DFT results

Si(001)-2×1 with all other surface sites capped by H, band of the scissor of GeH2 bonded to Ge and Si (one mode per cell) at the reacting site after the step Ge2H6(g) → Ge2H5* + H* (at the two atoms of one dimer (bare Si and bare Si)), A_cell = 2.4 nm² / rev-vdW-DF2 (remark: not checked against measurements; the product may have lower forms) / infrared intensity I_⊥ (per cell, field perpendicular to the surface plane): 15 km/mol
hydroxylated α-Al2O3(0001) (15.3 bridging OH/nm²), band of the bend of OH bonded to two Al and Hf (the lower in wavenumber of 2 such; 2 modes per cell) at the reacting site before the step O-H* + O-Hf(OH)3* → (O)2Hf(OH)2* + H2O (earlier: HfCl4 binds at O-H and loses Cl as HCl, then H2O replaces the grafted group's Cl with OH, releasing HCl (three times)), A_cell = 1.4 nm² / rev-vdW-DF2 (remark: not checked against measurements; less sure, as it couples to atoms that were held) / infrared intensity I_⊥ (per cell, field perpendicular to the surface plane): 6.7 km/mol
α-cristobalite SiO2(101) with 4.9 single silanols per nm², band of the O-H stretch of hydrogen-bonded OH bonded to Si (the higher in wavenumber of 2 such; one mode per cell) at the reacting site after the step O-SiMe3* + SiH(NMe2)3 → O-SiH(NMe2)2* + SiMe3(NMe2) (earlier: SiMe3(NMe2) binds at O-H and loses NMe2 as HNMe2), 1.6 nm² cell / PBEsol (remark: not checked against measurements; the product may have lower forms; rough, from few k-points) / I_IR per cell (in-plane, x + y): 1100 km/mol
amorphous InGaZnO4 surface model (OH coverage = 6.9 nm⁻²), band of the bend of OH bonded to Hf and In (the lower in wavenumber of 2 such; one mode per cell) at the reacting site before the step O-HfCl3* + H2O → O-HfCl2(OH)* + HCl (earlier: HfCl4 binds at O-H and loses Cl as HCl), A_cell = 1.2 nm² / rev-vdW-DF2 (remark: not checked against measurements; one small patch, and a learned potential made the glass; other bonds also changed, which the equation doesn't show) / infrared intensity I_⊥ (per cell, field perpendicular to the surface plane): 38 km/mol
(0001) face of beta-Si3N4 carrying 6.0 NH2 sites and 6.0 NH sites per nm², band of the torsion of CH3 bonded to N (mixed with the rock of CH3 bonded to N; the higher in wavenumber of 2 such; 2 modes per cell) at the reacting site after the step N-H* + HfCp(NMe2)3 → N-Hf(C5H5)(NMe2)2* + HNMe2, A_cell = 1.5 nm² / r2SCAN+rVV10 (remark: not checked against measurements; the product may have lower forms; less sure, as it couples to atoms that were held) / infrared intensity I_⊥ (per cell, field perpendicular to the surface plane): 12 km/mol
bare Ru(0001) surface, band of the symmetric Co-C stretch of CH bonded to two C and Co (one mode per cell) at the reacting site after the step CoCp(CO)2 → Co(C5H5)(CO)* + CO*, A_cell = 1.0 nm² / r2SCAN+rVV10 (remark: not checked against measurements; the product may have lower forms) / infrared intensity I_⊥ (per cell, field perpendicular to the surface plane): 1.1 km/mol
bare Mo(110) surface, band of the symmetric C-H stretch of CH3 bonded to Si (one mode per cell) at the reacting site after the step SiHMe3 → SiMe3* + H*, A_cell = 1.1 nm² / rev-vdW-DF2 (remark: not checked against measurements; the product may have lower forms) / infrared intensity I_⊥ (per cell, field perpendicular to the surface plane): 9.9 km/mol
hydroxylated (-111) face of monoclinic-phase HfO2 with singly coordinated OH at 2.3 nm⁻² and bridging OH at 2.3 nm⁻², band of the antisymmetric Hf-O stretch of O bonded to two Hf (one mode per cell) at the reacting site before the step (O)2HfCl2* + H2O → (O)2HfCl(OH)* + HCl (earlier: HfCl4 binds at O-H and loses Cl as HCl, then the grafted group loses Cl as HCl to another O-H), A_cell = 1.3 nm² / r2SCAN+rVV10 (remark: not checked against measurements) / infrared intensity I_⊥ (per cell, field perpendicular to the surface plane): 130 km/mol